A (110)-oriented surface of CO3Sr (Ama2) (thickness t = 10.7 Å) was studied in HSE, where its calculated band gap equals 5.72 eV.
Within HSE, ZrTiPt2Si2 (Pmc21) is found to have a calculated band gap of 0.00 eV.
A (10-10)-oriented surface of Cu5Rh (R32) (thickness t = 6.4 Å) was studied in HSE12, where its calculated band gap equals 0.00 eV.
Within GGA-PBEsol, a (100)-oriented surface of GePtU (Imm2) (thickness t = 8.7 Å) is found to have a calculated band gap of 0.00 eV.